Calculated properties

r2SCAN+rVV10 run on zinc blende-structured BN(110)/Ir(111) interface finished: spacing = 1.95 Å
r2SCAN with hybrid band edges run on a-Al₀.₆B₀.₄O₁.₀₉N₀.₂₇/4H-SiC interface (remark: a learned potential made the glass) finished: hole barrier = 2.223 eV
a dielectric-dependent hybrid + SOC run on LaAlₓSc₁₋ₓO₃ (x = 0.75)/BaₓSr₁₋ₓGeO₃ (x = 0.5) heterojunction, pseudomorphic on SrTiO₃(001) (remark: this method failed a lab check: barrier for electrons) finished: electron barrier from the first layer into the second = -4.668 eV
r2SCAN+rVV10 run on FeNi(101) [P4/mmm]/Pd₅B₂(201) [C2/c] stack finished: work of separation = 3.65 J/m², shortest distance across = 1.99 Å, contact potential = 0.06 eV